crystal & case & method & remark & log10 of the net rate per site in s⁻¹ at 250 °C, ignoring competing reactions & log10 of the net rate per site in s⁻¹ at 400 °C, ignoring competing reactions & log10 of the net rate per site in s⁻¹ at 550 °C, ignoring competing reactions \\
\hline
a-SiO$_2$ with an OH site density of 4.1 sites/nm² & reaction O-H* + MoCl5 → O-MoCl4* + HCl at a full inhibitor layer of (3-aminopropyl)triethoxysilane (bound by APTES + H* → SiC7H18NO2* + C2H6O; 1.4 per nm²), less one molecule per cell,, 1.45 nm² cell, gas at 10 Pa & transition-state theory on optB88-vdW//r²SCAN+rVV10 & not checked against measurements; an unconfirmed saddle; one patch of a glass that a learned potential made; the separated products may be too high; the slab has a lower form; with estimated vibrations & 3.0 & 2.9 & 2.2 \\